Q: What does vdW-DF-cx give for the (010) surface of Ta2O5 (space group Cmmm) (13.0 Å film)?
A: The ionization energy is 5.50 eV.

Q: What does r2SCAN meta-GGA give for a freestanding sheet of GaSe?
A: The ionization energy is 6.04 eV.

Q: What does PBE+D3(BJ) give for a zinc-blende BAs(110) slab (slab thickness = 20.4 Å)?
A: The ionization energy is 5.05 eV.

Task: estimate the DFT (PBEsol) result for an orthorhombic Zn2NCl(010) slab (space group Pna2_1) (slab thickness = 10.9 Å).
Answer: ionization energy 6.30 eV

Q: What does DFT (PBEsol) give for the (11-20) surface of Ge2SbAuTe5 (space group P3m1) (4.2 Å film)?
A: The ionization energy is 4.34 eV.

Q: What does DFT (PBEsol) give for a sheet of InGa2Se2S?
A: The ionization energy is 5.93 eV.

Q: What does HSEsol give for an orthorhombic AlNbO4(010) slab (space group Pnc2) (slab thickness = 4.6 Å)?
A: The ionization energy is 10.01 eV.

Task: estimate the revPBE result for a (110)-cut slab of CdZnTe2 (thickness ≈ 9 Å, Se substituted for the outermost Te).
Answer: ionization energy 5.35 eV

Task: estimate the r2SCAN meta-GGA result for a tetragonal AgInSe2(110) slab (slab thickness = 8.8 Å).
Answer: ionization energy 5.90 eV

Q: What does HSE06@PBE give for a freestanding sheet of Bi6SeS2Te6?
A: The ionization energy is 5.75 eV.

Task: estimate the vdW-DF2 result for the (010) surface of TiGeO4 (space group Cmmm) (13.0 Å film).
Answer: ionization energy 8.03 eV

Task: estimate the DFT-LDA result for a freestanding sheet of B2CS (remark: doubtful).
Answer: ionization energy 4.74 eV

Task: estimate the DFT (PBEsol) result for the (010) surface of Ga3AlAs4 (space group Cm) (6.1 Å film).
Answer: ionization energy 5.38 eV

Task: estimate the RPBE result for a monoclinic GaNbO4(100) slab (space group C2/m) (slab thickness = 6.0 Å).
Answer: ionization energy 7.37 eV

Task: estimate the r2SCAN+D3(BJ) result for a freestanding sheet of 2H-WSSe (2 layers thick) (remark: doubtful).
Answer: ionization energy 5.84 eV

Q: What does HSE06@PBE give for a B4 MgSe(11-20) slab (slab thickness = 4.2 Å)?
A: The ionization energy is 7.06 eV.

Q: What does r2SCAN+D3(BJ) give for a freestanding sheet of monoclinic HfSSe (space group C2/m) (3 layers thick)?
A: The ionization energy is 6.08 eV.

Task: estimate the HSE06+D3(BJ) result for a hexagonal BaAgAs(11-20) slab (space group P6_3/mmc) (slab thickness = 11.4 Å).
Answer: ionization energy 3.76 eV

Task: estimate the PBE+D3 result for the (010) surface of InGaAlAs3 (space group Cm) (8.3 Å film).
Answer: ionization energy 5.03 eV

Q: What does DFT (PBEsol) give for a monoclinic Ag2CO3(001) slab (slab thickness = 14.8 Å)?
A: The ionization energy is 6.20 eV.

Q: What does DFT (PBEsol) give for a monoclinic Ga2Al3Sb5(100) slab (space group C2) (slab thickness = 9.7 Å)?
A: The ionization energy is 4.62 eV.

Task: estimate the HSE06 hybrid DFT result for a trigonal TiSi3C4(11-20) slab (space group P3m1) (slab thickness = 4.7 Å).
Answer: ionization energy 4.96 eV

Task: estimate the MS2 result for an orthorhombic HfSnS4(110) slab (space group Imma) (slab thickness = 10.4 Å).
Answer: ionization energy 6.41 eV

Task: estimate the WC result for a monoclinic In3PAsSb(010) slab (space group Cm) (slab thickness = 4.4 Å).
Answer: ionization energy 5.01 eV